reactant complex (RC) of the silylation ReCl5(g) + SiH4(g) → Re(SiH3)Cl4(g) + HCl(g), triplet
functional: r²SCAN-D4//ωB97X-D3(BJ) (ωB97X-V for some structures)
remark: not checked against measurements; strong spin-orbit coupling is left out
enthalpy at 298 K with respect to the infinitely separated reactants: -2.0 kJ mol⁻¹

zinc-blende SiGe (F-43m), interstitial vanadium (V, which isn't a vacancy), an ordered alloy, charge 0, spin 1/2, about C3v symmetry
functional: hybrid DFT (HSE06)
remark: the ground state is unsure
net unpaired spin on all germanium atoms combined: -0.04 electrons
net unpaired spin on all silicon atoms combined: -0.21 electrons
net unpaired spin on all vanadium atoms combined: 1.25 electrons

oxygen-vacancy–hydrogen complex near the interface of m-HfO2(001) grown on a-SiO2, 0.2 Å into the monoclinic HfO2 from interface 1
functional: DFT (r2SCAN)
remark: one site in one model; the defect moves or rebonds away from this site; includes a wider rearrangement of the stack; its depth differs with its charge; the same calculation in HSE06 missed its lab check
Fermi level above the monoclinic HfO2 VBM at which charge states +1 and -1 have equal formation energy: 3.77 eV

amorphous Ga2O3, Ga atom (bonded to 4 O; to 5 O without the defect; 2.29 Å from the defect) at an O vacancy (charge +2; the missing O was bonded to 3 Ga; nearest metals Ga at 2.3 Å, Ga at 2.3 Å, Ga at 2.5 Å, Ga at 3.1 Å and Ga at 3.1 Å)
functional: LAK on r²SCAN geometries
remark: such values missed their lab check; a learned potential made the glass
C_Q (e²qQ/h) of ⁷¹Ga: 30.2 MHz

substitutional F on the O site in amorphous In-Ga-O (In:Ga = 1:5), mean over sites
functional: hybrid DFT (HSE06)
remark: a learned potential made the glass; not checked against measurements; some of its traps are shallow in r2SCAN, and may ionise in a larger cell
E_CBM - E(−1/+1): -0.44 eV

the reaction Ni2Al3(s) + NiCp2(g) → 3 NiAl(s) + 15/2 C(s) + 5/2 CH4(g)
functional: rev-vdW-DF2
remark: this method missed its lab check, putting depositions too far uphill
electronic contribution to the reaction energy: -6.35 eV
Gibbs reaction energy at 200 °C, all gases at 1 bar each: -7.07 eV
Gibbs reaction energy at 300 °C, all gases at 1 bar each: -7.21 eV
Gibbs reaction energy at 400 °C, all gases at 1 bar each: -7.33 eV

gas-phase dissociative ionization e⁻ + AsH(NEt2)2 → As(NEt2)2⁺ + H + 2 e⁻
functional: ωB97M-V//ωB97X-D3(BJ)
remark: not checked against measurements
thermochemical threshold E_th(0 K): 8.49 eV

amorphous HfO2 with 6.7 F per nm², C atom (bonded to H and 2 C) of intact adsorbed hexafluoroacetylacetone (enol), coverage 0.84 per nm²
functional: PBEsol ΔSCF on r²SCAN+rVV10 geometries
remark: not checked against measurements; one small patch, and a learned potential made the glass; the surface is metastable, as it has a lower form; a bond of the surface opens
C 1s core-level shift relative to C bonded to H and 2 C in gas-phase Hhfac: -1.34 eV

one cobalt adatom on a 1×1 commensurate rhodium overlayer two atomic layers thick on Cu(111)
functional: RPBE
remark: the same calculation in r2SCAN+rVV10 missed its lab check on metal adatoms; probably depends on the cell's size; the added element's arrangement is assumed
E_ads (vs. isolated atom, negative = bound): -3.177 eV

cubic titanium carbide (Fm-3m, no. 225), (211) cleavage, a cut that shares one atomic plane's atoms between the two sides, with C outermost on one side and Ti on the other
functional: DFT (r2SCAN)
remark: r2SCAN probably overstates the clean faces' magnetism; this cut was chosen for its relaxed work, and a flat one may break fewer bonds
largest site magnetic moment with the two halves pulled rigidly apart by 1.4 Å: 0.27 μB
largest site magnetic moment with the two halves pulled rigidly apart by 1.9 Å: 0.50 μB
largest site magnetic moment with the two halves pulled rigidly apart by 2.6 Å: 0.74 μB
largest site magnetic moment with the two halves pulled rigidly apart by 3.6 Å: 0.76 μB
maximum local magnetic moment at large rigid separation: 0.76 μB

Ru_i in amorphous TiSi2O6, charge +1, mean over cells' lowest sites
functional: DFT (r2SCAN)
remark: a learned potential made the glass; charge or spin leaves the guest in some cells
atoms-in-molecules (AIM) charge on Ru: 1.17 e
M_tot: 2 μB

CH3CH2CH* → CH3CH2C* + H* on Al/Cu-terminated η2-CuAl(001) (axes b < c < a)
functional: r²SCAN+rVV10//rev-vdW-DF2
remark: the same calculation in rev-vdW-DF2 missed its lab check
E_TS − E_IS, with the adsorbed reactant as initial state: 1.48 eV

amorphous Ga-Zn-O with Ga:Zn = 1:2, H atom (of a hydroxyl; nearest O at 0.969 and 2.12 Å; its O has Ga at 1.89 Å (which has 4 O), Zn at 2.03 Å (4 O)) at interstitial H (charge -1; as a hydroxyl; nearest metals Ga at 2.5 Å, Zn at 2.6 Å, Ga at 2.7 Å, Zn at 2.7 Å and Zn at 2.7 Å)
functional: DFT (r2SCAN)
remark: such values missed their lab check, which had only other elements; a learned potential made the glass; metals trap two of the electrons, and in HSE06 such forms are almost never as stable as charge +1
²H C_Q: 0.282 MHz
η (EFG): 0.07

Nb/1H-WSe2 free-standing monolayer with a four-Se vacancy cluster made of two adjacent empty columns (one Nb atom), at the transition state for passing through
functional: r²SCAN+rVV10
distortion energy of the sheet: 2.86 eV

ZrSiO4 (I41/amd), vacancy of Zr, charge -1, spin 1/2, about C1 symmetry, nucleus: Si with 4 O at 1.61 to 1.70 Å, 1.7 Å from the atom with the most spin
functional: DD-PBE0 on HSE06 geometries
remark: this charge is never the stable one; the state is in doubt
Voronoi spin population of the atom: -0.004 electrons

amorphous In-Zn-O with In:Zn = 1:1, O atom (bonded to 3 In and 2 Zn; 3.31 Å from the defect) at an O vacancy holding one H (charge +1; as H on metal; the missing O was bonded to 3 In; nearest metals In at 1.9 Å, In at 2.3 Å, In at 2.6 Å, Zn at 3.3 Å and Zn at 3.3 Å)
functional: LAK on r²SCAN geometries
remark: such values missed their lab check; a learned potential made the glass; includes a lasting rearrangement of the glass; the sign means little, as η is near 1
¹⁷O NMR quadrupolar coupling parameter C_Q: -0.84 MHz

Rh(C2H4)2(acac)* → Rh(C2H4)2* + acac* on Rh(100), acac: acetylacetonate
functional: optB88-vdW//rev-vdW-DF2
remark: this method puts whole depositions too far uphill
Δ_rE for separately adsorbed species: -0.70 eV

gas-phase dissociative ionization e⁻ + Nb(O)H(OiPr)2 → NbO(OiPr)2⁺ + H + 2 e⁻
functional: r²SCAN-D4//ωB97X-D3(BJ)
remark: not checked against measurements
thermochemical threshold E_th(0 K): 9.85 eV

polar orthorhombic Hf0.5Zr0.5O2(111) thin film (space group Pca2_1) with platinum (111) top and bottom electrodes shorted together, 6 cation planes thick, ordered alloy, fcc Pt strained to fit the film, abrupt single-domain model, polarization counted from cubic fluorite, with 1/2 O added and 1/2 H added for each outermost cation at its top interface
functional: r²SCAN+rVV10
remark: not checked against measurements; an electrode reconstructed
ferroelectric modulation of the two-interface mean electron barrier (P↑ minus P↓): -0.01 eV
areal energy difference ΔE/A (polarised up minus polarised down): -0.25 J m⁻²
top-contact voltage for zero energy difference between opposite polarizations, to linear order: 0.41 V

monoclinic zirconium dioxide (P21/c, no. 14), nearest-neighbor Ga_Zr–Al_Zr pair, charge -1, spin 1/2, about C1 symmetry, nucleus: O with 1 Ga at 1.91 Å and 2 Zr at 2.13 to 2.19 Å, 2.56 Å from the atom with the most spin
functional: hybrid DFT (HSE06)
remark: this charge is never the stable one
smallest-magnitude principal value of the ¹⁷O hyperfine tensor: -3.68 MHz
¹⁷O HFC principal value A_ii (second largest in magnitude): -4.08 MHz
¹⁷O A-tensor eigenvalue of largest magnitude: -41.6 MHz
core-polarisation term of the isotropic ¹⁷O HFCC: 10.3 MHz

(2×1)-reconstructed Si(100) surface with one Si–OH and one Si–H per dimer, all Si–OH on the same side of the row, surface Si atom (bonded to 3 Si, and to O of the adsorbate; 1.6 Å below the adsorbate-free surface's top heavy atom) beside reacted Ti(OMe)4 (turned into C4H13O5Ti (with OH from the slab, on Si)), coverage 0.85 per nm²
functional: r²SCAN+rVV10
remark: the surface is metastable, as it has a lower form; other products may be lower
lower end of the Si–Si bond-length range: 2.35 angstrom
longest Si–Si bond: 2.41 angstrom
interatomic distance of the Si-O bond (substrate to adsorbate): 1.71 angstrom

gaseous SbH2Ph, name: dihydrido(phenyl)antimony
functional: binary-encounter-Bethe (BEB) theory on G0W0 levels//ωB97X-D3(BJ)
remark: this method missed its lab check
total electron-impact ionization cross section at the peak: 19.7 Å²

reaction TiI4* → TiI3* + I* on Al-terminated γ-TiAl(110) precovered with 8.8 H per nm², 1.37 nm² cell
functional: rev-vdW-DF2
remark: this method missed its lab check on clean surfaces' barriers; it binds differently on the clean surface; DFT didn't follow the whole path; the clean surface's value is doubtful
ΔΔE_TS (covered − clean, each vs. gas phase): -1.55 eV

amorphous In-Ga oxide (In:Ga = 3:1), In atom (bonded to 6 O at 2.07 to 2.49 Å), defect-free, quenched sample 8
functional: LAK on r²SCAN geometries
remark: such values missed their lab check, which had only other elements; a learned potential made the glass; the sign means little, as η is near 1
C_Q(¹¹⁵In): -224 MHz